Ti4PdPt3Sn4 [P-43m] was studied in DFT (r2SCAN), where its hole effective mass (harmonic mean over directions) equals 0.734 m₀.
The (100) surface of FeCo2Ni2 [C2/m] (7.1 Å film) was studied in DFT (PBE), where its electronic density of states near the Fermi level (within about 0.2 eV) equals 1.155 states/eV per atom, its near-E_F spin polarization equals -72.18 % and its maximum local spin moment equals 2.747 μ_B.
Sb6SSe4Te4 [Cm] was studied in DFT (LDA) (remark: doubtful: it includes the strain energy of another functional's geometry), where its formation enthalpy equals -0.20 eV atom⁻¹.
GeSi5 [P-1] was studied in DFT (PBEsol), where its cell parameter a equals 3.877 Å, its unit-cell parameter b equals 6.716 Å and its unit-cell parameter c equals 10.23 Å.
The (001) facet of C49 HfSi2 (film thickness 7.3 Å) was studied in DFT (PBEsol), where its surface energy γ equals 1.73 J/m².
Within DFT (LDA), SnSi [Cmc21] is found to have a maximum zone-centre vibrational frequency of the computational cell of 356.2 cm^-1.
The (11-20) facet of CdZnSe2 [P3m1] (film thickness 6.2 Å) was studied in HSE06@PBE, where its EA equals 3.62 eV.
Substitutional La on the Zr site in ZrSnS2Te2 [P3m1] (1/4 substitution) was studied in PBE+D3(BJ), where its substitutional energy equals -0.48 eV.